interstitial O near the interface of SiO2 on Si3N4, 1.9 Å into the amorphous SiO2 from interface 1, bonded to 2 Si at charge +2, bonded to 2 Si at charge -2 | HSE06 (remark: one site in one model; includes a wider rearrangement of the stack; the defect moves or rebonds away from this site; not converged with the cell's size; this method missed its lab check) | ε(+1/0) − E$_{VBM}$, a-SiO$_{2}$ 3.24 eV | separation between the amorphous SiO$_{2}$ conduction-band edge and the +1/0 trap level, E$_{C}$ − E$_{t}$ 4.24 eV
O vacancy near the interface of SiO$_{2}$ on Si$_{0.75}$Ge$_{0.25}$(110) strained to Si, at a depth of 5.5 Å in amorphous SiO$_{2}$ from interface 2, 2-fold coordinated by Si | HSE06 (remark: one site in one model; one charge is only metastable; not converged with the cell's size; this method missed its lab check) | ε(+2/0) − E$_{VBM}$, a-SiO$_{2}$ 2.75 eV | separation between the amorphous SiO$_{2}$ conduction-band edge and the +2/0 trap level, E$_{C}$ − E$_{t}$ 4.72 eV
vacant Si site near the SiO$_{2}$/4H-SiC interface, SiO$_{2}$ on both polar faces, 4H-SiC(000-1)/SiO$_{2}$, C face, interface 2, 6.4 Å inside the SiC, site coordination 4 C | HSE06 (remark: one site in one model; the defect moves or rebonds away from this site; this method missed its lab check) | ε(+1/-1) − E$_{VBM}$, a-SiO$_{2}$ 4.55 eV | separation between the amorphous SiO$_{2}$ conduction-band edge and the +1/-1 trap level, E$_{C}$ − E$_{t}$ 2.92 eV
O_i near the o-HfO$_{2}$(100)/a-SiO$_{2}$ interface, amorphous SiO$_{2}$ layer, 6.2 Å away from interface 2, bonded to 2 silicon atom(s) when the charge is 0 and 2 when it is -2 | HSE06 (remark: one site in one model; a metastable level; the defect moves or rebonds away from this site; its depth differs with its charge; this method missed its lab check) | ε(-1/-2) − E$_{VBM}$, a-SiO$_{2}$ 3.06 eV | separation between the amorphous SiO$_{2}$ conduction-band edge and the -1/-2 trap level, E$_{C}$ − E$_{t}$ 4.41 eV
interstitial H near the interface of amorphous SiO2 on amorphous InGaZnO4 (model 2), 4.0 Å into the amorphous SiO2 from interface 2, bonded to 1 O at charge +1, bonded to 1 Si at charge -1 | HSE06 (remark: one site in one model; one charge is only metastable; its depth differs with its charge; this method missed its lab check) | ε(+1/-1) − E$_{VBM}$, a-SiO$_{2}$ 5.03 eV | separation between the amorphous SiO$_{2}$ conduction-band edge and the +1/-1 trap level, E$_{C}$ − E$_{t}$ 2.44 eV
interstitial H near the interface of amorphous Al2O3 on amorphous SiO2, 1.5 Å into the amorphous SiO2 from interface 2, bonded to 1 O at charge +1, bonded to 1 Al at charge -1 | HSE06 (remark: one site in one model; a metastable level; the H stays a proton, with its electrons on the stack's own atoms; this method missed its lab check) | ε(0/-1) − E$_{VBM}$, a-SiO$_{2}$ 3.20 eV | separation between the amorphous SiO$_{2}$ conduction-band edge and the 0/-1 trap level, E$_{C}$ − E$_{t}$ 4.28 eV
SiO2 on Si(111), Si dangling bond (backed by three Si, a centre of the Pb family) near the interface, 1.1 Å into the Si from interface 1 | HSE06 (remark: one site in one model; this method failed its lab check) | ε(0/-1) − E$_{VBM}$, a-SiO$_{2}$ 4.57 eV | separation between the amorphous SiO$_{2}$ conduction-band edge and the 0/-1 trap level, E$_{C}$ − E$_{t}$ 2.90 eV
vacant N site near the boundary between SiO$_{2}$ and GaN(1-100), depth 4.4 Å in GaN from interface 2, 4 Ga nearest neighbours | HSE06 (remark: one site in one model; this method missed its lab check) | ε(+1/0) − E$_{VBM}$, a-SiO$_{2}$ 4.24 eV | separation between the amorphous SiO$_{2}$ conduction-band edge and the +1/0 trap level, E$_{C}$ − E$_{t}$ 3.23 eV | ε(0/-1) − E$_{VBM}$, GaN 3.14 eV | trap level (0/-1) below E$_{C}$ of GaN 0.07 eV | ε(0/-1) − E$_{VBM}$, a-SiO$_{2}$ 4.41 eV | separation between the amorphous SiO$_{2}$ conduction-band edge and the 0/-1 trap level, E$_{C}$ − E$_{t}$ 3.06 eV